unpassivated clean InAs(110) surface, reaction PH2C(CH3)3(g) → PHC(CH3)3* + H* (dissociative adsorption; PHC(CH3)3 goes to the In atom and H to the As atom) at two bonded surface atoms (bare In and bare As), lateral cell area of 1.57 nm² / HSE06-D3(BJ)//r2SCAN+rVV10 (remark: r2SCAN+rVV10 missed its lab check on barriers) / E_a from the adsorbed state: 1.56 eV / transition-state energy relative to the separated reactants: 0.26 eV / activation energy of the reverse reaction: 1.01 eV
Si dangling bond (backed by two C and one N) with added OH near the interface of nitrided SiO2 on 4H-SiC(11-20), 4H-SiC side, 0.7 Å from interface no. 1 / r2SCAN (remark: one site in one model; its depth differs with its charge; this method missed its lab check) / O–H bond length in charge state 0: 0.961 Å / O-H stretch harmonic vibrational frequency in the 0 charge state: 3816 cm^-1 / anharmonically corrected O-H stretching frequency, q = 0: 3643 cm^-1 / harmonic O–²H stretching frequency, charge state 0: 2778 cm^-1 / anharmonic stretch wavenumber of the O-D bond, charge 0: 2685 cm^-1
non-crystalline In–Ga–Zn oxide with [In]:[Ga]:[Zn] = 2:1:3, O atom (bonded to 1 In, 1 Ga and 2 Zn; 3.11 Å from the defect) at interstitial H (charge -1; as H on metal; nearest metals Ga at 1.6 Å, In at 1.9 Å, Zn at 2.7 Å, Zn at 3.0 Å and Ga at 3.2 Å) / LAK on r2SCAN geometries (remark: such values missed their lab check; a learned potential made the glass; usually not the lowest form at this charge) / ¹⁷O quadrupolar coupling constant C_Q: 2.45 MHz
ZrB2 in P6/mmm, gold impurity atoms dissolved, rich limits from the elemental reference phases or the onset of spontaneous vacancy formation, neglecting secondary compound phases / PBEsol on r2SCAN geometries (remark: not checked against measurements; may not be converged with the cell's size; this route is in doubt) / activation energy for interstitial diffusion at equilibrium under Zr-rich conditions, referenced to the most stable site: 10.49 eV / activation energy for interstitial diffusion at equilibrium under B-rich conditions, referenced to the most stable site: 10.33 eV
otherwise H-terminated Si(001)-(2×1) with rebonded SB steps, reaction In(CH3)3(g) → In(CH3)2* + CH3* (dissociative adsorption) at two neighbouring rebonded atoms at a step's foot (bare Si and bare Si), lateral cell area of 4.73 nm² / r2SCAN+rVV10 / ZPE correction to the activation barrier, relative to the adsorbed state: -0.01 eV / ZPE correction to the apparent activation barrier, measured from the separated reactants: -0.01 eV / ZPE correction to the adsorption energy of the unreacted adsorbed state: 0.00 eV / zero-point correction to ΔE_rxn, from the separated reactants to the product: 0.08 eV
OH/H-terminated Ge(100)-(2×1) (one of each per dimer, all OH on the same side of the dimer row), N atom (in C8H25HfN4; bonded to H, 2 C and Hf) of reacted Hf(NMe2)4 (turned into C8H26HfN4O (with H2O from the slab, on Ge and O)), adsorption density 0.78 nm⁻² / PBEsol ΔSCF on r2SCAN+rVV10 geometries (remark: its lab check passed, but had no case like this; other products may be lower) / N 1s binding energy (referenced to the vacuum level of the adsorbate-free surface, calibrated to one measured line): 404.64 eV
Zn-for-Si substitution near the interface of a-SiO2 capping a-InGaZnO4 (model 2), 5.7 Å into the amorphous SiO2 from interface 2, at a site bonded to 4 O, Fermi level at the VBM of amorphous InGaZnO4, against hcp Zn and Si / r2SCAN (remark: one site in one model; not converged with the cell's size; not checked against measurements) / E_form(q = 0): 8.67 eV
pristine hexagonal La2O3(0001), surface O atom (bonded to 3 La, and to B of the adsorbate; 0.1 Å above the adsorbate-free surface's top heavy atom) beside reacted B2H6 (rearranged), adsorption density 0.83 nm⁻² / HSE06 ΔSCF on r2SCAN+rVV10 geometries (remark: its lab check passed, but had no case like this; the substrate's O line converged slowly; other products may be lower; a little less sure, as it converged slowly) / O 1s BE shift from the substrate signal: 1.82 eV
unsupported (-111) nanosheet comprising 6 cationic layers of m-HfO2 (P21/c), H2O-covered faces (2 per face), doped with 2 Y on Hf sites and 1 O vacancy per 44 Å² cell, dopants in the topmost cation layer / PBEsol on r2SCAN+rVV10 geometries (remark: not checked against measurements; includes a lasting rearrangement of the host) / solution energy relative to bixbyite Y2O3 and monoclinic HfO2: -0.117 eV per Y
Ta adatom on a free-standing 1H-MoS2 monolayer with a single top-side S vacancy, biaxially stretched by 4%, transition state for permeation through the layer / r2SCAN+rVV10 / E_def of the sheet: 5.91 eV
Cl monomer on bare ZrN(100) / RPBE (remark: not checked against measurements; the program warned about an electronic state) / adatom adsorption energy E_ads (gas-phase atom as zero, negative if bound): -4.329 eV
a shorted capacitor of wurtzite Al0.67Sc0.33N (0001) between Ti-ended TiN(111) electrodes, 8 cation planes thick, ordered alloy with zigzag chains of the rarer cation, rock-salt TiN strained to fit the film, single domain, with 1/3 O added for each outermost cation at its top interface / r2SCAN+rVV10 (remark: not checked against measurements; the electrode is strained by up to 5.6%; an interface reacted; sensitive to spin; carriers spilled into the film in r2SCAN+rVV10, so barriers and fields reflect a pinned band edge, not the interface; such voltages were far off in lab checks, mostly with the wrong sign) / built-in voltage (Φ_Bn,top − Φ_Bn,bottom)/q at D = 0: -0.49 V
hydroxylated wurtzite ZnO(0001), with 5.6 bridging OH per nm², ordered monolayer of the silanetriol C8H20O3Si (O-H* + R-Si(OH)3 → O-Si(OH)2R* + H2O, R = octyl), grafting density 3.7 molecules/nm², 2 per simulation cell / optB88-vdW on rev-vdW-DF2 geometries (remark: this kind of calculation missed its lab check; the polar slab has an unscreened field; such changes were mostly too negative; the silanes aren't cross-linked; protons moved, so the layer isn't quite the equation's product; includes a rearrangement of the surface) / work function shift relative to the uncoated surface, from the vacuum potential step in the absence of band bending: 2.16 eV
reaction Al(CH3)2Cl* → Al(CH3)Cl* + CH3* on Al-terminated RuAl(100) precovered with 6.5 CH3 per nm², lateral cell area: 1.07 nm² / r2SCAN+rVV10//rev-vdW-DF2 (remark: the same calculation in rev-vdW-DF2 missed its lab check on clean surfaces' barriers; the saddle has no imaginary mode on a rigid slab; the layer rearranges into a higher form than its reference, and a lower one may exist) / apparent activation energy relative to the gas-phase reactant: 0.66 eV
non-crystalline In–Ga–Zn oxide with [In]:[Ga]:[Zn] = 1:2:1, In atom (bonded to 5 O; 3.82 Å from the defect) at interstitial H (charge -1; as H on metal; nearest metals Ga at 1.6 Å, In at 2.1 Å, Zn at 2.9 Å, Zn at 3.4 Å and Zn at 3.4 Å) / r2SCAN (remark: not checked against measurements; a learned potential made the glass; usually not the lowest form at this charge; includes a lasting rearrangement of the glass; without the cell's charged background, about 0.2 eV higher per unit of positive charge; with the core hole its sign may differ) / initial-state In 1s core-level binding energy shift relative to the In average in the defect-free film: 0.39 eV / In 1s binding energy shift without final-state effects, relative to the same atom in the absence of the defect: -0.20 eV
α-cristobalite SiO2(101) with 4.9 single silanols per nm², reaction CoCp(CO)2 → Co(C5H5)(CO)* + CO (neutral ligand's displacement), 1.63 nm² cell / r2SCAN+rVV10 / Bader partial charge of the reacting oxygen atom at the transition state: -1.45 e / Bader partial charge of the reacting cobalt atom at the transition state: 0.79 e / Bader partial charge of the reacting carbon atom at the transition state: 0.97 e
ferroelectric Pca2_1 Hf0.5Zr0.5O2(111) film sandwiched between Ru(0001) electrodes under short-circuit conditions, 6 cation planes thick, ordered alloy, hcp Ru strained to fit the film, abrupt single-domain model, polarization counted from cubic fluorite, with Mo in place of the metal of the electrode's first plane at its top interface / LDA on r2SCAN+rVV10 geometries (remark: not checked against measurements; such voltages were far off in lab checks, mostly with the wrong sign) / built-in voltage (Φ_Bn,top − Φ_Bn,bottom)/q at D = 0: -0.54 V
earliest first-order saddle point in the aqueous HF2⁻ cleavage of the Si-Si linkage of SiH2(SiH3)-SiH3, a cluster representing silicon, 6 further explicit waters, etchant at 1 mol/L, associative path; at this point: Si-F forms / ωB97M-V/SMD//B3LYP-D4 / Si(central)–Si(leaving) Wiberg index: 0.98 / IAO charge on the central Si atom: 0.39 e / leaving-silicon IAO charge: 0.37 e / Wiberg bond index (WBI) for the incipient Si–F bond: 0.17
hydroxylated m-ZrO2(-111) (2.3 terminal OH, 2.3 bridging OH and 2.3 H2O per nm²), reaction O-H* + AlMe2(OiPr) → O-AlMe(OiPr)* + CH4 (first ligand exchange), lateral cell area of 1.33 nm² / HSE06-D3(BJ)//r2SCAN+rVV10 (remark: not checked against measurements; other bonds change too) / binding energy before reaction (negative if bound): -2.56 eV
2H-MoTe2 (space group P63/mmc) with V replacing 3.12% of the Mo atoms (4.1×10²⁰ cm⁻³), bulk layered compound, periodic impurities in the neutral charge state, lattice vectors from r2SCAN+rVV10 before doping, SOC off / LAK on r2SCAN+rVV10 geometries (remark: not checked against measurements) / dopant-induced VB edge shift (host-core reference): 0.054 eV / spectral weight retained by the valence band edge: 90 % / percentage contribution of vanadium to the valence band maximum (VBM): 5.6 % / valence band edge spin splitting (minority minus majority): 0.021 eV / ΔE_CBM (doped minus undoped, host cores aligned): 0.020 eV / CBM spectral weight: 99 %
4H-SiC in P6_3mc, carbon-site oxygen neighboring silicon-site germanium (OC–GeSi), 4H polytype, charge +1, spin 1/2, on the hexagonal site of C and the quasi-cubic site of Si, about Cs symmetry, nucleus: C with 4 Si at 1.87 to 1.89 Å, 4.64 Å from the atom with the most spin / HSE06 / isotropic ¹³C hyperfine coupling constant: 17.4 MHz / axial component b of the carbon-13 hyperfine tensor (A∥ = a + 2b): 1.65 MHz / atomic spin population (Voronoi partitioning): 0.017 electrons / s contribution to the site's PAW-sphere spin magnetisation: 0.003 electrons / N_p↑ − N_p↓ in the atom's PAW sphere: 0.009 electrons
gaseous ZnCl(NEt2), name: chloro(diethylamido)zinc / G0W0@ωB97X-D3(BJ)//ωB97X-D3(BJ) (remark: not checked against measurements) / binding energy of the occupied level numbered 14 from the HOMO, degenerate sets counted once: 17.6 eV / binding energy of the occupied level numbered 15 from the HOMO, degenerate sets counted once: 19.7 eV / binding energy of the occupied level numbered 16 from the HOMO, degenerate sets counted once: 20.4 eV / binding energy of the occupied level numbered 17 from the HOMO, degenerate sets counted once: 23.1 eV / binding energy of the occupied level numbered 18 from the HOMO, degenerate sets counted once: 24.2 eV / binding energy of the occupied level numbered 19 from the HOMO, degenerate sets counted once: 24.7 eV
polar orthorhombic (Pca21) ZrO2 with Sc on 3.12% of the cation sites and H on 1.56% of the anion sites, unstressed, one Zr31ScO63H special quasi-random structure, single-domain, long axis labelled 1, positive 3 along the polarization relative to the fluorite parent phase / r2SCAN (remark: not checked against measurements) / stiffness matrix element C44: 84 GPa / stiffness matrix element C55: 83 GPa / stiffness matrix element C66: 118 GPa
non-crystalline In–Ga–Zn oxide with [In]:[Ga]:[Zn] = 1:1:2, O atom (bonded to 2 Ga and 1 Zn; 3.77 Å from the defect) at interstitial H (charge -1; as a hydroxyl; nearest metals Zn at 2.5 Å, Zn at 2.6 Å, Ga at 2.7 Å, In at 2.9 Å and Zn at 3.0 Å) / LAK on r2SCAN geometries (remark: such values missed their lab check; a learned potential made the glass; metals trap two of the electrons, and in HSE06 such forms are almost never as stable as charge +1; includes a lasting rearrangement of the glass) / ¹⁷O quadrupolar coupling constant C_Q: 4.38 MHz
AbC BcA-stacked PtSSe/HfS2 heterobilayer with PtSSe on top, ordered Se-Pt-S from the bottom, stacking written from the bottom layer up, anion sites capitalized, lattice mismatch fully accommodated by strain / optB86b-vdW (remark: not checked against measurements) / Δφ (electrostatic potential in vacuum, above minus below): -673.6 mV / ω_shear (rigid layers): 12.2 cm^-1 / wavenumber of the rigid-layer breathing mode: 28.5 cm^-1
antipolar Pbca phase of Hf0.5Zr0.5O2 with Al and Ta substituted on 6.25% and 6.25% of the cation sites, respectively, in-plane lattice fixed to the polar phase's (001) plane at 0% biaxial strain, most stable orientation of this phase, one Hf14Zr14Al2Ta2O64 special quasirandom structure / r2SCAN (remark: not checked against measurements) / energy relative to the polar orthorhombic Pca2_1 film: 19.2 meV per formula unit
Si-terminated bare CoSi2(111) surface (outermost trilayer Si-Co-Si), surface Co atom (bonded to 7 Si, and to Ga of the adsorbate; 0.5 Å below the adsorbate-free surface's top heavy atom) beside intact adsorbed GaCl3, adsorption density 0.91 nm⁻² / r2SCAN+rVV10 (remark: partly dissociated, with a bond stretched by over 18%; at best metastable, as a reacted form is lower) / minimum Co–Si bond length: 2.28 Å / largest bonded Co–Si distance: 2.37 Å / substrate–adsorbate bond distance d(Co–Ga): 2.30 Å
bare Ir(111), band of the Ir-O stretch of O bonded to Ir and Mo (mixed with the Mo-Cl stretch of Cl bonded to Ir and Mo; one mode per cell) at the reacting site after the step MoO2Cl2 → MoOCl2* + O*, 1.0 nm² cell / r2SCAN+rVV10 (remark: not checked against measurements; the product may have lower forms) / per-cell infrared absorption intensity for light polarized normal to the surface: 0.1 km/mol
anatase TiO2 with 1 Lu for Ti and 1 Ta for Ti in 16 formula units, lowest arrangement found, stress-free, space group Pm, the ideal anatase cell's axes a ≤ b, single domain at 0 K and fixed strain / LDA (remark: the same calculation in r2SCAN+rVV10 missed its lab check) / ε_r along b between E = −1 and +1 MV/cm: 63.2 / induced dielectric polarization P_ind (E ∥ b, 1 MV/cm): 5.51 μC/cm2 / W_st (1 MV/cm, E ∥ b): 2.69 J/cm³
calcium interstitial in amorphous Si2N2O, q = +2 e, Fermi level in mid-gap, arithmetic mean over the global-minimum sites of the cells / r2SCAN+rVV10 on r2SCAN geometries (remark: not checked against measurements; a learned potential made the glass; the guest binds to a flaw of the glass in some cells) / heat of solution relative to bulk Ca: -1.84 eV / dissolution energy with respect to a free Ca atom: -4.08 eV
RhCl3 on the (111) surface of rhodium precovered with 23.8 boron atoms per nm², lateral cell area: 1.01 nm² / RPBE//rev-vdW-DF2 (remark: the same calculation in rev-vdW-DF2 missed its lab check on clean surfaces; the surface itself rearranges; the layer rearranges into a lower form than its reference; an adsorbed state may be short-lived; it may split as it lands; the layer has a lower arrangement that the search missed) / chemisorption or physisorption energy (negative if bound): -4.25 eV
NiAl in Pm-3m, atomic fluorine adsorbed on the (110) surface, unreconstructed vicinal (5 4 -1) face with terraces 10.5 Å across, ledges along [1-11] decorated with one F per 9.9 Å, each binding to 1 Al of the edge row / PBEsol (remark: converged only to about 0.04 eV) / work function change relative to the clean surface: 0.24 eV